crystal	space group	case	measured	method	result
Ga9Pd2Lu3	Immm	(123) slab	-	DFT-r2SCAN	surface formation energy 1.10 J m⁻²
In2SnTe	I-42d	Ti on In's site	-	r²SCAN+rVV10, against HSE06's band edges	donor level below the CBM 0.11 eV; min(E_T − E_V, E_C − E_T) for the deepest defect level 0.11 eV
AgY4S2	Cmcm	neutral Y vacancy (V_Y), μ_Y at the Y-rich limit	-	DFT-r2SCAN	E_f 2.37 eV
6H-perovskite Ru2MgBa3O9	-	-	-	DFT-r2SCAN	V/N 13.6 A^3/atom
chalcopyrite MgSiSb2	-	-	-	DD-r²SCANH with spin-orbit coupling	energy by which the lowest direct gap exceeds the band gap with the DD-r2SCANH functional 0.05 eV
Ti4ZrPb5O15	Cmm2	-	-	HSEsol	V/N 12.9 A^3/atom
Ga3Pd4La2	Cmce	(131) slab	-	DFT-r2SCAN	surface formation energy 1.05 J m⁻²
Ba3InN	C2/m	neutral N vacancy, N-rich	-	r²SCAN+rVV10	E_f 1.49 eV
Sc2HfN3	P-3m1	-	-	DFT-r2SCAN	equilibrium crystal shape (ECS) elongation 1; equilibrium morphology flatness 1; fraction of the Wulff shape covered by the predominant {hkl} family 100 %; average surface energy of the equilibrium crystal shape 1.52 J m⁻²; E_form (5 nm NP) -1.989 eV/atom; Wadell sphericity of the Wulff polyhedron 0.81
calcite-type ScBO3	R-3c	-	density = 3.45 g/cm³ (calcite type)	DFT-r2SCAN	density 3.44 g/cm^3; energy relative to competing phases -18 meV/atom; cohesive energy 7.02 eV/atom
GaAl2Sb3	Cc	-	-	r²SCAN+rVV10	density 4.68 g/cm^3; energy relative to competing phases 3 meV/atom; cohesive energy 3.38 eV/atom
L21 GaNbCo2	-	(111) slab	-	DFT-r2SCAN	surface formation energy 2.74 J m⁻²
TbRhSn	P-62m	-	-	DFT-r2SCAN	compression modulus 117 GPa
Bi2Pd5	C2/m	(001) slab	-	DFT-r2SCAN	surface formation energy 0.89 J m⁻²
InLa3O6	Cmc2_1	-	-	r²SCAN+rVV10	average surface energy of the equilibrium crystal shape 1.105 J m⁻²
ZnCdMg2O4	I-42m	-	-	r²SCAN+rVV10	calculated electronic band gap 1.87 eV
Pt40Fe15Re	P1	-	-	DFT-r2SCAN	net magnetic moment μ 1.10 μB per atom
CaZn2Ga	Amm2	(113) surface	-	DFT-r2SCAN	surface formation energy 0.94 J m⁻²
TiSc2O5	Cmc2_1	-	-	G0W0@r²SCAN	calculated energy difference between the lowest direct and fundamental quasiparticle gaps (G₀W₀ including spin–orbit coupling) 0.04 eV
Cu3AsSe2S2	C2	-	-	DFT-r2SCAN	ΔE_f -0.23 eV/atom
BiAuK2	Cmcm	neutral Bi vacancy (V_Bi)	-	r²SCAN+rVV10	total magnetic moment change ΔM upon vacancy formation 0.85 Bohr magnetons
Zr2Ta2C3	C2/m	interstitial Si	-	DFT-r2SCAN	binding energy of an extra silicon atom to the host lattice -2.01 eV; excess volume of the cell with one added Si atom over the pristine cell 12.2 Å^3; M_tot(host cell + one Si atom) − M_tot(host cell) 0.00 Bohr magnetons
Hf2Ba3O7	I4/mmm	-	-	an optimally tuned hybrid with spin-orbit coupling	calculated electronic band gap 5.86 eV
Ti2Mo3Si3	I4/m	(411) surface	-	DFT-r2SCAN	electron work function 4.23 eV